Calculated properties

1. ordered MgSn₀.₅Si₀.₅N₂ in I4̄, No. 82, biaxial ε∥ = -1%, (001) plane: DFT (PBEsol) hole mass (harmonic mean over directions) 1.116 m_e, energy relative to the unstrained cell 1.197 meV/atom, mean in-plane stress, positive in tension -1.528 GPa
2. HfMo₅CN₅ in P3m1, No. 156, biaxial ε∥ = -2.25%, (0001) plane: DFT (PBE) density of states within about 0.4 eV of the Fermi level 0.401 states/eV per atom, energy relative to the unstrained cell 21.89 meV/atom, mean in-plane stress, positive in tension -15.33 GPa
3. Sr₂ScNbO₆ in P4/mmm, No. 123: DFT (LDA) computed band gap 0.7 eV
4. ordered Cs₀.₅K₀.₅Br in P3̄m1, No. 164, biaxial ε∥ = -0.75%, (0001) plane: GW (G₀W₀@PBE) computed band gap 6.6 eV
5. NaZnHCl₂ in Pmmm, No. 47, under an applied pressure of 20 GPa: DFT (PBE) lattice constant a 3.172 Å, lattice constant b 3.215 Å, lattice constant c 6.557 Å, density 3.980 g/cm³, mean distance to the nearest neighbour 2.140 Å, shortest distance from Zn to its first shell of neighbours 1.586 Å
6. In₃PAs₂ in P3m1, No. 156: GFN1-xTB (tight binding) lowest optical phonon at the zone centre (negative if imaginary) 19.35 cm⁻¹
7. ordered Na₀.₅Li₀.₅TaO₃ in R3, No. 146: DFT (PBEsol) elastic Debye temperature 496.4 K
8. rock-salt KI: DFT (PBE) mean electron effective mass 0.34 m_e; vs observed: electron mass = 0.536 m_e (polaron mass, cyclotron resonance)
9. ZrCl4 in P2/c, -3% uniaxial strain along [100], other dimensions held: r2SCAN+rVV10 (remark: doubtful) mean electron effective mass 2.99 m_e
10. WMoSe4, sheet: hybrid DFT (HSE06) (remark: doubtful: the k-points may have missed a band edge, or a crossing of bands) computed smallest direct gap 0.494 eV
11. TmMn₆InSn₅ in P6̄m2, No. 187: DFT (PBE) volume 18 Å³/atom
12. Ba₂TiSnO₆ in P4/mmm, No. 123, biaxial ε∥ = +2.4%, (001) plane: SCAN volume 14 Å³/atom